Simulation summary

Calculations on Os4ThB4 (P4_2/n, no. 86) with r²SCAN yield a formation energy of the most stable exchange antisite pair of 3.69 eV.

Calculations on ZnHg2S3 (Cmc2_1, no. 36) with r2SCAN+rVV10 yield a mass per unit volume of 6.70 g/cm³, an E_compound − E_competing phases of 32 meV atom⁻¹ and a cohesive energy per atom of 2.52 eV per atom.

With r²SCAN, we obtain for hcp hafnium metal (P6_3/mmc, no. 194) a magnetic moment of 0.00 μ_B/atom.

With r²SCAN, we obtain for Ta as a dilute alloying solute in Zr3ScN (Pm-3m, no. 221) a solution energy of Ta of -0.10 eV, a Ta dissolution enthalpy under solute-saturated conditions of -0.10 eV and a V(cell with one Ta solute) − V(pristine cell) of -4.4 Å3.

Calculations on Ga3Co4Ti (I4/mmm, no. 139) with r²SCAN yield an elastic shear modulus of 101 GPa and a Young's modulus E of 255 GPa.

Calculations on AlAgPd4 (C2/m, no. 12) with r²SCAN yield an E_form of -0.44 eV per atom.

Calculations on the (001) surface of Ag3Sb (Pmmn) with the study of adsorption in BEEF-vdW (on RPBE's structures) yield a σ_BEEF-vdW(ΔE_ads(H)) of 0.11 eV, a standard deviation σ_BEEF of the binding energy of adsorbed OOH of 0.36 eV and a BEEF-vdW ensemble uncertainty in the adsorption energy difference between H and OOH of 0.31 eV.

With a learned potential, harmonic, on a structure that the potential relaxed and DFT didn't, we obtain for Nd2O4 (C2/m, no. 12) a wavenumber of the lowest-lying q = 0 optical phonon computed with an ML potential (negative for an unstable mode) of 108 cm⁻¹, a highest Γ-point phonon frequency without LO-TO splitting (machine-learning potential) of 849 cm⁻¹, a lowest phonon frequency at cell-doubling wavevectors from a machine-learning potential (negative if imaginary) of 59 cm⁻¹, an imaginary soft-mode frequency from an ML potential (most negative value, 0 if none) of 0 cm⁻¹, a highest phonon frequency from a machine-learned interatomic potential of 852 cm⁻¹ and a ⟨ω_ph⟩ (ML potential) of 308 cm⁻¹.

With r²SCAN, we obtain for CsPrS2 (R-3m) (remark: 4f moments left out) a magnetic moment of 0.00 μ_B/atom.

Calculations on Ir2La3B2N3 (I4/mmm, no. 139) with PBEsol yield an incompressibility of 180 GPa.

With r2SCAN+rVV10, we obtain for the Cr3Si-type PtMo3 (210) surface a vacuum work function of 4.61 eV.

Calculations on the CuPt2Ti (001) surface (Pmmn, no. 59) with the study of adsorption in HSE06 (starting from r2SCAN's structures) yield a HSE06 adsorption energy of CO of -0.949 eV.

Calculations on In15CuSb8P8 (C2, no. 5) with HSE06 yield a calculated bandgap energy of 0.00 eV.

With band alignment in G0W0 (on r2SCAN's bands), we obtain for the alpha-strontium monoaluminate (001) surface (remark: from the mean of two faces 1.4 eV apart; about 0.6 eV more on a face of like energy) an E_vac − E_VBM at the G0W0 level of 8.49 eV and a depth of the G0W0 conduction band minimum below the vacuum level at the most stable surface of 1.08 eV.

Calculations on Al4Nb2Sc (I4/mmm, no. 139) with r²SCAN yield an E_form of -0.44 eV per atom.

Calculations on ZrYF7 (P2_1, no. 4) with r²SCAN yield a magnetic moment of 0.00 μ_B/atom.